Relaxed structures from a DFT study of the reaction Ta-O + HCl → Ta-Cl + H-O of one molecule with one Ta-O bond in amorphous Ta2O5

They can include metastable forms, forms that only their symmetry keeps from distorting, and reference structures, such as a clean host or a free molecule. Many lattices were held, and may come from another functional. Learned potentials proposed many of the starting structures, and made any amorphous part.

A cell of the film after the reaction (1 Cl, 1 H, 75 O and 30 Ta atoms), relaxed in r2SCAN+rVV10:
107
Lattice="11.4141 -0.3485 -0.2164 -0.3485 11.3218 0.1298 -0.2164 0.1297 11.1286" pbc="T T T"
Ta 9.724 8.188 0.017
O 3.483 2.191 0.126
O 9.537 10.282 0.154
O 10.275 6.365 0.253
O 5.623 4.84 0.492
Ta 0.317 0.052 0.562
Ta 8.596 0.492 0.647
Ta 5.009 10.026 0.554
O 10.756 3.273 0.963
O 6.834 10.787 1.229
Ta 6.852 3.604 1.439
O 8.502 8.178 1.442
O 8.031 2.069 1.517
O 10.385 0.672 1.619
Ta 10.554 5.045 1.595
O 5.164 8.608 1.841
O 5.352 2.62 1.898
O 1.465 1.968 1.998
O 4.227 11.182 1.994
Ta 3.404 2.495 2.053
O 0.884 10.64 2.221
O 3.085 4.278 2.29
O 0.8 5.724 2.381
O 10.861 8.228 2.641
O 2.173 7.912 2.759
Ta -0.113 2.553 2.915
O 7.37 4.49 2.946
O 9.436 6.022 2.963
Ta 2.707 6.068 2.958
O 4.546 6.404 3.025
O 10.018 3.664 3.075
Ta 9.089 8.016 3.3
Ta 5.478 8.036 3.6
Ta 1.186 9.342 3.579
O 3.643 1.676 3.71
Ta 4.661 -0.019 3.779
O 7.246 7.523 3.783
O 8.769 9.89 3.85
O 10.696 1.05 4.114
O 5.578 9.877 4.088
O 2.757 10.216 4.073
O 6.282 1.087 4.266
O 0.837 3.48 4.329
Ta 8.86 4.599 4.349
O 2.371 5.785 4.716
O 8.346 2.899 4.941
O -0.022 10.205 4.969
Ta 9.645 10.896 5.139
O 9.677 7.63 5.187
O 4.335 7.93 5.19
O 10.458 4.811 5.463
O 1.424 8.226 5.511
O 7.835 5.588 5.604
Ta 7.023 1.852 5.74
O 4.29 -0.015 5.851
O 8.621 0.504 6.05
O 5.651 3.082 6.115
Ta 0.733 4.217 6.137
Ta 3.084 7.007 6.233
O 2.59 3.448 6.423
O 4.324 5.523 6.547
Ta -0.083 8.893 6.622
O 9.975 9.892 6.728
Ta 8.805 6.707 6.797
O -0.091 2.722 6.891
O 1.558 5.922 6.975
Ta 4.22 3.742 7.205
O 7.53 7.941 7.17
O 6.522 0.689 7.334
O 10.573 7.138 7.454
O 8.047 2.601 7.681
Ta 4.414 11.201 7.697
O 5.232 9.492 7.907
O 3.028 7.483 8.044
O 0.889 9.525 8.061
Ta 8.474 0.628 8.168
O 4.244 1.812 8.174
O 10.293 0.821 8.266
O 0.468 4.57 8.322
O 8.495 5.456 8.266
O 7.781 10.195 8.628
O 2.818 10.769 8.74
O 5.925 4.107 8.819
O 3.423 4.593 8.825
O 1.777 2.116 8.858
Ta 0.022 2.736 8.903
Ta 6.639 8.613 8.866
Ta 1.829 6.016 9.005
Ta 7.876 3.921 9.063
O 5.931 6.843 9.224
O 9.799 3.313 9.583
O 8.446 8.031 9.73
Ta 3.198 1.208 9.779
O 1.056 7.553 9.786
Ta 1.632 9.431 9.86
O 8.037 1.214 10.009
Ta 4.843 5.517 9.95
O 4.9 0.297 10.261
O 3.3 6.418 10.397
O 6.016 9.231 10.513
O -0.061 1.702 10.642
H 9.998 3.318 10.567
Cl 1.226 4.569 10.847
O 1.507 11.311 10.754
O 7.737 4.181 10.943
O 3.194 9.264 10.903
O -0.1 9.569 10.938

A cell of the film after the reaction (1 Cl, 1 H, 75 O and 30 Ta atoms), relaxed in r2SCAN+rVV10:
107
Lattice="11.6248 -0.4066 0.183 -0.3969 11.5827 -0.0749 0.1841 -0.0758 10.8159" pbc="T T T"
O 0.265 11.226 0.107
Ta 8.942 4.987 0.151
O 0.473 7.716 0.28
O 3.817 11.406 0.279
Ta 4.934 7.568 0.433
O 11.073 4.929 0.467
O 7.244 3.974 0.741
O 9.666 9.331 0.899
O 4.275 3.976 0.99
O 3.093 7.442 1.071
Ta 10.679 -0.352 1.222
O 1.535 3.835 1.194
O 5.693 6.028 1.191
Ta 10.253 7.65 1.212
O 3.205 1.877 1.511
O 9.39 3.565 1.528
O 11.179 1.511 1.569
O 2.114 9.973 1.605
Ta 11.356 3.359 1.804
O 5.378 8.64 1.917
O 8.973 6.388 2.002
Ta 1.612 8.205 2.006
Ta 3.43 0.021 2.216
O 5.998 2.408 2.448
O 7.337 10.916 2.39
Ta 7.662 3.229 2.495
O 11.301 7.98 2.72
Ta 4.241 3.163 2.846
O 1.487 6.327 2.758
O 4.507 10.832 2.972
O 9.984 10.944 3.003
Ta 6.099 9.743 3.252
O 8.654 1.862 3.354
O 7.654 8.402 3.407
O 2.037 0.232 3.528
O 11.501 3.783 3.577
O 7.701 4.67 3.591
O 4.138 1.502 3.829
O 2.536 3.516 3.829
Ta 8.023 6.628 3.85
Ta 8.84 0.105 3.924
O 1.849 8.788 3.901
O 4.972 4.426 4.032
Ta 1.528 5.141 4.137
O 6.4 6.52 4.846
O 6.949 10.987 4.843
O 3.08 5.94 4.988
O 9.409 6.543 5.048
O 5.497 9.069 4.98
Ta 2.689 1.266 5.152
O 9.829 0.558 5.435
O 0.992 2.023 5.533
O 0.451 5.754 5.537
Ta 1.191 9.573 5.45
Ta 4.84 5.669 5.581
O 2.253 11.153 5.874
O 11.251 10.383 6.059
O 11.344 7.987 6.239
O 8.521 9.305 6.214
Ta 6.612 9.741 6.423
O 3.902 1.968 6.474
Ta 10.543 5.994 6.631
O 9.611 4.421 6.746
O 2.262 8.672 6.679
Ta 11.171 0.84 6.76
O 6.99 2.511 6.811
O 4.825 4.326 6.832
O 4.527 7.089 7.013
Ta 10.09 9.236 7.326
Cl 7.353 5.558 7.418
O 10.179 2.224 7.457
H 5.99 7.545 7.51
O 4.88 9.813 7.53
O 7.064 11.205 7.475
Ta 5.287 2.609 7.72
O 6.793 8.122 7.671
O 9.582 7.32 7.763
O 0.912 0.881 7.935
Ta 8.484 3.174 7.9
O 9.695 11.172 7.876
Ta 3.553 8.35 8.014
O -0.058 6.088 8.183
O -0.017 9.886 8.483
O 5.163 0.917 8.62
O 2.746 10.359 8.786
O 8.373 1.584 9.033
O 6.678 3.48 9.043
O 2.35 7.235 9.025
O 8.775 9.259 8.996
Ta 8.016 7.429 9.149
Ta 1.128 11.243 9.119
Ta 8.525 -0.255 9.186
O 4.35 3.393 9.396
O 9.418 3.976 9.433
Ta 4.721 10.835 9.474
O 1.937 4.509 9.68
Ta 0.986 6.103 9.681
O 4.947 6.103 9.696
O 4.446 8.79 9.776
O 2.309 1.474 9.914
O 6.518 10.781 10.025
O 7.567 5.712 10.106
O 9.694 6.781 10.32
Ta 5.79 4.63 10.434
O 6.874 8.083 10.431
Ta 2.918 3.008 10.668
O 9.586 0.053 10.815
